DFT results

Ti-doped tetragonal HfO₂ (P42/nmc) with 6.25% of the cation sites substituted, clamped to the polar phase's (111) plane at 0% biaxial strain, in its own lowest orientation, one quasi-random Hf30Ti2O64 cell by r²SCAN+rVV10 (remark: not checked against measurements; the tetragonal cell is distorted, and is tetragonal only on average) => average high-frequency dielectric constant ε_∞ 4.80
GaN, Co_{Ga}, charge -1, 3 unpaired electrons, no free-carrier scattering, 1e20 defects/cm³, averaged over directions by r²SCAN + T-matrix and Boltzmann transport (remark: this method missed its lab check on dopants that give free carriers; leaves out scattering by the defect's spin or reorientation) => κ_L (300 K, defect mass perturbation only) 228 W/(m·K)
asymmetric 41.0° grain boundary (1 -11 7)/(3 -3 1) (Σ57) in CsCl-type NiAl by r2SCAN meta-GGA (remark: not checked against measurements) => grain boundary energy 1.41 J/m^2
gas-phase reaction TeHI → Te + HI by transition-state theory on ωB97M-V//PBE0-D3(BJ) (remark: not checked against measurements; spin-contaminated; the products need a change of spin) => log10 of the high-pressure-limit unimolecular rate constant k∞ in s⁻¹ at 200 °C -4.1, log10 of the high-pressure-limit unimolecular rate constant k∞ in s⁻¹ at 300 °C -1.1, log10 of the high-pressure-limit unimolecular rate constant k∞ in s⁻¹ at 400 °C 1.1
the reaction Rh(C2H5)(PF3)2* → Rh(C2H4)(PF3)2* + H* on Rh(111) by optB88-vdW//rev-vdW-DF2 (remark: the same calculation in rev-vdW-DF2 missed its lab check) => transition-state energy relative to the adsorbed reactant 0.68 eV
amorphous-phase Ga₂O₃, O atom (bonded to 3 Ga; 3.24 Å from the defect) at interstitial H (charge -1; as a hydroxyl; nearest metals Ga at 2.6 Å, Ga at 2.6 Å, Ga at 2.8 Å, Ga at 2.8 Å and Ga at 2.9 Å) by HSE06 on r²SCAN geometries (remark: such values missed their lab check; a learned potential made the glass; metals trap two of the electrons, and in HSE06 such forms are almost never as stable as charge +1) => ¹⁷O quadrupole coupling C_Q (eQV_zz/h) 5.78 MHz
amorphous SiO2 with 4.1 OH per nm², reaction OH* + Si(OH)(OtBu)3 → C12H27O4Si* + H2O (Si(OH)(OtBu)3 = tris(tert-butoxy)(hydroxy)silane), 1.45 nm² cell, gas at 10 Pa by transition-state theory on optB88-vdW//r²SCAN+rVV10 (remark: r2SCAN+rVV10 missed its lab check on sticking probabilities; one patch of a glass that a learned potential made; the slab has a lower form; with estimated vibrations) => E_a(from adsorbed state, 250 °C) in the Arrhenius rate law 1.47 eV, log10 of the rate constant from the adsorbed state in s⁻¹ at 250 °C -1.5, lg(k_rev/s⁻¹), T = 250 °C -1.1, log10 of the reactive sticking probability at 250 °C -4.2
Ru(0001) (clean surface), reaction [C3H7O]* + HfCp(NMe2)3 → NMe2* + [C3H7O]Hf(C5H5)(NMe2)2 (HfCp(NMe2)3 = (cyclopentadienyl)tris(dimethylamido)hafnium) at a full inhibitor layer of isopropanol (bound by iPrOH → C3H7O* + ½ H2; 3.8 per nm²), 1.57 nm² cell, gas at 10 Pa by transition-state theory on optB88-vdW//r²SCAN+rVV10 (remark: not checked against measurements; an unconfirmed saddle; the separated products may be too high; with estimated vibrations) => log10 of the net rate per site in s⁻¹ at 150 °C, ignoring competing reactions -16.5, log10 of the net rate per site in s⁻¹ at 250 °C, ignoring competing reactions -14.7, log10 of the net rate per site in s⁻¹ at 350 °C, ignoring competing reactions -13.4